Computed values

According to HSE06 ΔSCF on r2SCAN geometries, a pair made of Y-site Al and a native O interstitial in cubic Y2O3 (charge -2, on the Y site with 6 O at 2.25 to 2.33 Å, atom: O with 1 Al at 1.75 Å and 3 Y at 2.21 to 2.22 Å, part of the defect) (remark: such values missed their lab check) has an O 1s XPS chemical shift relative to the defect-free host of -0.70 eV.
According to PBEsol, F on Se's site in zinc-blende ZnSe [F-43m] (charge +1, F relaxed off the site) (remark: rough, as a distortion around the defect is nearly unstable) has a k_stretch(F–Zn) for the 2 nearest Zn neighbouring F or its starting site of 3.2 eV/Å², a F–Zn bond-stretching force constant (3rd closest Zn atom among the neighbours of F and of its original site) of -0.5 eV/Å² and a k_stretch(F–Zn) for the 4th closest Zn to F among those adjacent to it or to its initial site of -0.5 eV/Å².
According to LAK on r2SCAN geometries, an O atom (neighbours Ga at 1.87 Å (which has 4 O), Ga at 2.12 Å (5 O), In at 2.16 Å (4 O), In at 2.38 Å (5 O); 2.46 Å from the defect) at interstitial H (charge -1; as H on metal; nearest metals In at 1.9 Å, In at 2.0 Å, Ga at 2.7 Å, In at 3.2 Å and In at 3.2 Å) in amorphous indium gallium oxide with an atomic In:Ga ratio of 3:1 (remark: such values missed their lab check; a learned potential made the glass; usually not the lowest form at this charge; includes a lasting rearrangement of the glass; the sign means little, as η is near 1) has a ¹⁷O quadrupolar coupling constant C_Q of 2.50 MHz and a quadrupole asymmetry parameter η of 0.91.
At the HSE06//r2SCAN+rVV10 level, the removal of one surface atom as H2O(g) on initially bare tetragonal SrTiO3(001), SrO-ended, after adsorbing 9.9 HF per nm² (1.21 nm² cell) (remark: not checked against measurements; a rebuilt layer, which a real surface needn't reach; an upper bound) shows a minimum removal energy over the sites sampled, any ligands coming from the surface of 0.63 eV.
According to r2SCAN+rVV10, a surface Ti atom (bonded to 5 N, and to O of the adsorbate; 0.2 Å above the adsorbate-free surface's top heavy atom) beside the adsorbed product of the step Ti(OiPr)4 → Ti(OiPr)3* + OiPr* on TiN(100) (clean surface) (coverage 0.86 × 10¹⁴ cm⁻²) (remark: not fully relaxed in its magnetic state; the product may have lower forms) has a shortest Ti–N bond of 2.07 Å, a largest bond length d(Ti–N) of 2.27 Å and a Ti(surface)-O(adsorbate) bond distance of 1.90 Å.
At the PBEsol ΔSCF on HSE06 geometries level, an O atom (bonded to 1 Zn at 1.95 Å and 2 In at 2.05 to 2.19 Å; 2.8 Å from the defect's centre; 6.5 Å into the amorphous In3GaZn2O8 from the other interface) at Al on In's site with added H (charge +1; 6.9 Å into the amorphous In3GaZn2O8 from the interface) in a stack of amorphous Al2O3/amorphous In3GaZn2O8 heterostructure (remark: atoms' shifts narrowly missed their lab check; one small model of the interface) shows an O 1s chemical shift relative to the same atom in the absence of the defect of 0.56 eV, an initial-state O 1s binding energy shift relative to the same atom in the defect-free structure of 0.54 eV and a final-state relaxation contribution to the O 1s BE shift vs. the same atom with no defect of 0.02 eV.
At the HSE06 level, a pair made of Zn-site Ag and O-site N in ZnO (charge -1, spin 1/2, about C3v symmetry, nucleus: O with 3 Zn at 1.92 to 1.93 Å and 1 Ag at 2.25 Å, 3.59 Å from the atom with the most spin, mean of 3 alike) shows a Np↑ − Np↓ in the atom's PAW sphere of 0.024 electrons.
At the r2SCAN with semicore states level, a Zn atom (bonded to 4 O at 1.87 to 2.15 Å) in amorphous In-Ga-Zn oxide (In:Ga:Zn = 2:3:1) (defect-free, quenched sample 8) (remark: such values missed their lab check; a learned potential made the glass) shows a C_Q(⁶⁷Zn) of 34.3 MHz.
According to RPBE on r2SCAN geometries, vacancy-mediated Be diffusion in trigonal V2N [P-31m] (at a V lattice site with a paired V vacancy, rich limits bounded by the pure elements or by spontaneously forming vacancies, no competing compounds included) (remark: the same calculation in r2SCAN missed its lab check; a structure wasn't relaxed in its final electronic state; diffusion in real samples may be far faster) has a diffusion activation energy at the equilibrium vacancy concentration under V-rich conditions of 4.60 eV and a diffusion activation energy at the equilibrium vacancy concentration under N-rich conditions of 3.33 eV.
At the PBEsol ΔSCF on r2SCAN geometries level, In on Hf's site next to In on Hf's site in monoclinic HfO2 [P21/c] (charge 0, atom: In with 7 O at 2.09 to 2.42 Å, part of the defect) (remark: such values missed their lab check, which had only other elements) shows a ΔEB(In 3d) relative to In_Hf (q = -1) of 0.54 eV.
According to PBEsol, the band of the in-plane vibration of H bonded to three Rh (the higher in wavenumber of 2 such; 5 modes per cell) at the reacting site before the step SiH3* → SiH2* + H* (earlier: SiH4 dissociates at its bond to H) on bare rhodium (111) substrate (supercell cross-section 1.0 nm²) (remark: not checked against measurements; two H had left the Si atom beforehand, which the equation doesn't show) has an absolute IR intensity A per cell (E-field perpendicular to the surface) of 1.2 km/mol.
According to r2SCAN ΔSCF on r2SCAN+rVV10 geometries, a Ga atom (in C4H10Ga; bonded to 2 C, and to 2 O of the surface) of reacted GaEt3 (split into C4H10Ga (on O) and C2H5 (on Ga)) on bare (010) face of beta-Ga2O3 (coverage 0.73 × 10¹⁴ cm⁻²) (remark: its lab check passed, but had no case like this; the surface is metastable, as it has a lower form; its calibration, in a metal, may not carry over; other products may be lower) has a Ga 2p3/2 BE (vs. E_vac of the adsorbate-free surface, one-point calibration to experiment) of 1122.88 eV.
According to r2SCAN on r2SCAN+rVV10 geometries, a C atom (in C2H6Al; bonded to 3 H and Al) of the adsorbed product of the step AlMe3 → AlMe2* + Me* on bare Cu(100) slab (coverage 0.99 × 10¹⁴ cm⁻²) (remark: the product may have lower forms) has a ground-state Bader charge of C of -0.70 e, a Bader atomic charge q(C) in the core-hole final state, hole charge counted of -1.32 e and a gain in QTAIM electron population of the adsorbate due to the core hole (exaggerates the charge transfer) of 0.63.
According to HSE06, Zn on Si's site next to interstitial Na in diamond cubic Si [Fd-3m] (charge 0, spin 1/2, about Cs symmetry, nucleus: Si with 4 Si at 2.35 to 2.36 Å, 6.05 Å from the atom with the most spin) (remark: probably depends on the cell's size; the isotropic part lacks core polarization) has an isotropic hyperfine interaction with the ²⁹Si nucleus of -6.49 MHz and a ²⁹Si dipolar hyperfine coupling T (A∥ = a_iso + 2T) of -3.56 MHz.
According to ωB97X-D3(BJ), an intermediate of the gas-phase ligand exchange Ru(C2H5)Cp(CO)2 + Al(CH3)3 → Ru(C2H5)(CH3)(CO)2 + Al(CH3)2Cp (2S+1 = 1, both reactant-side and product-side bonds present) has a scissile Ru–C bond distance of 2.53 Å, a Mayer bond order for the ruthenium–carbon bond that undergoes cleavage in the reaction of 0.54, a scissile Al–C bond distance of 2.07 Å, a Mayer bond order for the aluminum–carbon bond that undergoes cleavage in the reaction of 0.73, a Ru–C separation for the bond created by the reaction of 2.34 Å and a Mayer bond order (MBO) of the Ru–C bond created during the reaction of 0.39.
According to r2SCAN, a Ga atom (with a share of the trapped electrons; neighbours O at 1.89, 1.92 and 1.96 Å; nearest metal Ga at 2.63 Å; 1.49 Å from the defect) at an O vacancy (charge 0; the missing O was bonded to 2 Ga and 1 Zn; nearest metals Ga at 1.5 Å, Ga at 1.6 Å, Zn at 2.3 Å, Zn at 3.3 Å and Ga at 3.6 Å) in amorphous gallium zinc oxide with an atomic Ga:Zn ratio of 1:1 (remark: a learned potential made the glass) has a change in s-orbital occupation in the atomic sphere relative to the same atom in the defect-free structure of 0.09.
According to rev-vdW-DF2, F loss from TaF5* to give TaF4* and F* on the Si-terminated (10-12) facet of TaSi2 already carrying 6.5 I adatoms per nm² (cell cross-section 1.53 nm^2) (remark: this method missed its lab check on clean surfaces' barriers; the search may have missed a lower arrangement of the layer; it binds differently on the clean surface) has a transition-state energy relative to that on the clean surface, both referenced to the gas phase of 1.32 eV.
At the RPBE on r2SCAN geometries level, dissolved Rh in orthorhombic TiSi [Pnma] (rich limits from the elemental reference phases or the onset of spontaneous vacancy formation, neglecting secondary compound phases) (remark: not checked against measurements) shows an activation energy for interstitial diffusion at equilibrium under Ti-rich conditions, referenced to the most stable site of 4.45 eV and an activation energy for interstitial diffusion at equilibrium under Si-rich conditions, referenced to the most stable site of 4.05 eV.
According to r2SCAN, Al-site Ce in cubic ordered Ga0.75Al0.25P [P-43m] (chemically ordered alloy) has a cerium Bader net charge at a total defect charge of +1 of 1.69 e and a cerium Bader net charge at a total defect charge of 0 of 1.65 e.
According to HSE06, a missing O atom near the interface of SiO2 with 4H-SiC(1-100) (distance to interface 1 = 5.5 Å, in a-SiO2, Si coordination number 2) (remark: one site in one model) has a total spin magnetic moment (q = 0) of 0.00 μ_B and a shortest Si···Si separation across the vacancy, charge state 0 of 2.56 Å.
According to PBEsol on rescaled r2SCAN geometries, one additional C atom incorporated in an amorphous W36Si14N50 matrix (not ZPE-corrected, mean across cells) (remark: not checked against measurements; a cell of the glass isn't fully settled; the settled glass's own saddles weren't calculated, which makes the barrier unsure; the glass itself settled at a saddle, which makes this unsure; leaves out a cell with no converged saddle; for H in metallic glasses such barriers are mostly above the measured ones; a learned potential made the glass) has a permeation activation energy per atom relative to diamond of 3.12 eV.
At the harmonic transition-state theory on rev-vdW-DF2 level, SiH2* → SiH* + H* on Ir(100) (remark: this method missed its lab check on barriers; no saddle was found on the path) shows a base-10 logarithm of the forward reaction rate constant in s⁻¹ at 200 °C of 13.0, a base-10 logarithm of the forward reaction rate constant in s⁻¹ at 300 °C of 13.1, a base-10 logarithm of the forward reaction rate constant in s⁻¹ at 400 °C of 13.1 and a log10 of the reverse rate coefficient in s⁻¹ per surface site at 300 °C, for unit coverages of the reacting species of -1.7.
According to r2SCAN + harmonic transition-state theory, a Si dangling bond (backed by three Si, a model of the Pb1 centre) near the interface of SiO2 on Si(001) (model 3) (1.0 Å into the Si from interface 1, total charge -1, reaction: Si-H → bare Si + H in a nearby bond) (remark: one path at one site in one model; the bonds that change differ from those named; only H's modes are counted; no tunnelling; the same calculation in HSE06 missed its lab check) has a deuterium kinetic isotope effect (kH/kD) for the backward reaction at 125 °C of 2.4 and a deuterium kinetic isotope effect (kH/kD) for the backward reaction at 400 °C of 1.7.
At the r2SCAN+rVV10 level, one N atom on free-standing monolayer h-BN with a four-atom hole (one N and its three neighbours) whose 6 rim atoms are replaced by O (remark: the atom probably desorbs more easily than it passes; changing places with one of the sheet's atoms may be far easier) shows a zero-point-energy correction to the through-sheet barrier measured from the adsorption minimum of 0.02 eV.
At the DD-PBE0 on HSE06 geometries level, a Mo substitutional in diamond (C) (charge -1, spin 1/2, about D2d symmetry, nucleus: Mo with 12 C at 1.86 to 2.59 Å, part of the defect and with the most spin) (remark: transition-metal guests' couplings missed their lab check; the orbital term is left out, and may be large) shows an a_iso for molybdenum-95 of 45.3 MHz and a molybdenum-95 axial hyperfine coupling b (A∥ = a + 2b) of -23.4 MHz.
According to transition-state theory on r2SCAN+rVV10, the reaction Si-N + H2 → Si-H + H-N of one molecule with one Si-N bond in amorphous hydrogenated silicon carbonitride (a-SiCN:H) containing 21 at.% hydrogen (Si46N32C26H28 model) (one site chosen for a low TS energy: bond length 1.87 Å, Si under attack bound to 3 N and 1 C, departing N bound to 3 Si at 108° and 133° from the bond) (remark: not checked against measurements; the glass is a bond-switching model; this glass's gap and easiest reactions may be those of defects; no tunnelling or back reaction) has a log10(k/s⁻¹) at 400 °C, with the molecule already next to the bond of 11.7, a log₁₀ of the pseudo-first-order rate constant per bond in s⁻¹, in equilibrium with gas at 1 bar and 400 °C of -3.0, a log10(k/s⁻¹) at 900 °C, with the molecule already next to the bond of 12.2 and a log₁₀ of the pseudo-first-order rate constant per bond in s⁻¹, in equilibrium with gas at 1 bar and 900 °C of 1.1.
According to r2SCAN+rVV10//rev-vdW-DF2, Ni adatom on Ni-precovered (15.6 per nm²), Si-terminated NiSi2(111) (cell cross-section 1.15 nm^2) (remark: the same calculation in rev-vdW-DF2 missed its lab check on clean surfaces) has a ΔE_form vs. Ni(s) of 0.75 eV and a ΔE_ads relative to the clean surface (positive = weaker adsorption) of 1.03 eV.
At the HSE06 (relaxed in HSE06) level, interstitial H in amorphous In-Nb-O with an In/Nb atomic ratio of 5/1 (per-site values, averaged) (remark: a learned potential made the glass; not checked against measurements; leaves out levels buried in the valence band, so may be too shallow; some of its traps are shallow in r2SCAN, and may ionise in a larger cell) shows a filled Kohn–Sham defect state relative to the conduction-band bottom, charge -1, hydroxyl neighbouring two trapped electrons of -1.39 eV.
At the ωB97M-V//r2SCAN+rVV10 level, the reaction C2H5* + H* → C2H6(g) (recombinative desorption) at two top atoms that face each other across a trough (In-C2H5 and As-H) on otherwise clean InAs(110) surface (periodic surface cell, 1.57 nm²) (remark: r2SCAN+rVV10 missed its lab check on barriers) shows an activation energy of 1.22 eV and a backward barrier from the adsorbed products of 2.32 eV.
According to HSE06, an Al atom (bonded to 3 N at 1.87 to 1.90 Å; 1.9 Å from the defect's centre; 6.2 Å into the Al0.25Ga0.75N from the interface at the N face (000-1) of GaN) at an N vacancy (charge 0; spin moment 1 μB; 6.1 Å into the Al0.25Ga0.75N from the interface at the Ga face (0001) of GaN) in a stack of commensurately strained Al0.25Ga0.75N on (0001) GaN (remark: one small model of the interface; the alloy is an ordered stand-in) has a ground-state IAO charge of Al of 0.92 e.
According to r2SCAN, a pair made of As-site S and Ga-site Sn in GaAs (charge 0, atom: Sn with 3 As at 2.68 to 2.69 Å and 1 S at 3.13 Å, part of the defect) has a ground-state Bader charge of Sn of 0.62 e.
According to HSE06 on r2SCAN geometries, an O atom (bonded to 4 Zn; 2.61 Å from the defect) at an O vacancy with one H 2.5 Å away (charge -1; as H on metal; the missing O was bonded to 1 In and 3 Zn; the metals nearest to the vacant site are Zn at 1.5 Å, Zn at 1.7 Å, In at 2.1 Å, Zn at 2.1 Å and Zn at 3.1 Å) in amorphous indium zinc oxide with an atomic In:Zn ratio of 1:3 (remark: such values missed their lab check; a learned potential made the glass; it may ionize in a larger cell; metals trap two of the electrons, and in HSE06 such forms are almost never as stable as charge +1) has a ¹⁷O quadrupolar coupling constant C_Q of 1.78 MHz.